Calculated properties

Formula & Space group & System & Theory & Remark & Result \\
\hline
orthorhombic hafnia & Pca2$_1$, no. 29 & Mg interstitial defect & r²SCAN with HSE06 band edges + a polaron self-interaction correction & the carriers may be the host's own; a lower state may be missing; a charge may not be stable; such peaks were too low in GaN & PL peak position for radiative hole capture by the +1 charge state 3.57 eV \\
densified amorphous SiO2 & - & one N2 molecule, at one cell's bottleneck, in a ring of 8 Si and 8 O atoms, centred 1.95 Å from the nearest atom of the undisturbed glass, closest contact N to O 2.39 Å & r²SCAN on r²SCAN+rVV10 geometries & not checked against measurements; the glass is a bond-switching model & activation energy of permeability (peak of the lowest-barrier path across the glass, gas-phase reference) 1.56 eV; percolation barrier for diffusion through the glass, measured from the deepest site 1.58 eV \\